Simulation summary

* rhombohedral Na8SnSi6O18 (R-3m): r²SCAN shifted to the HSE06 gap photon energy hν at the 1 per micron onset of direct absorption 6.27 eV, computed absorption onset energy minus bandgap 0.32 eV, photon energy hν at the 10 per micron onset of direct absorption 7.54 eV, direct contribution to the absorption coefficient at 589 nm 0.00 per μm, ideal PCE at 0.5 μm absorber thickness (direct transitions only) 0.0 %
* orthorhombic lanthanum fluoride selenide (Pnma): r²SCAN+rVV10 shifted to the HSE06 gap photon energy hν at the 1 per micron onset of direct absorption 4.09 eV, computed absorption onset energy minus bandgap 0.09 eV, photon energy hν at the 10 per micron onset of direct absorption 4.16 eV, direct contribution to the absorption coefficient at 589 nm 0.00 per μm, ideal PCE at 0.5 μm absorber thickness (direct transitions only) 0.0 %